DFT results

Crystal, Space group, System, Theory, Remark, Result
BiTeY₂(112̄0), "R3̄m, #166", 10.9 Å film, r2SCAN+D3(BJ)-ATM+SOC, -, density of states within about 0.2 eV of the Fermi level 0.530 states/eV per atom
O₆RuTeTl, "P312, #149", -, DFT (r2SCAN), -, density of states within about 0.2 eV of the Fermi level 0.240 states/eV per atom; spin polarisation near the Fermi level -40.48 %; largest spin moment on one atom 1.253 μB
OSc₂Zr(112̄0), "P6₃/mmc, #194", 7.9 Å film, DFT-LDA, -, density of states within about 0.2 eV of the Fermi level 1.038 states/eV per atom
AlC₂Mn₄Sn(112̄0), "P6̄m2, #187", 5.9 Å film, HISS, not the ground state, density of states within about 0.2 eV of the Fermi level 0.297 states/eV per atom; spin polarisation near the Fermi level 2.99 %; largest spin moment on one atom 3.466 μB